Calculated properties

rhombohedral BaSrNCl(112̄0) (R3m, no. 160), t_film = 15.7 Å by HSE12s → CBM depth below vacuum 1.2 eV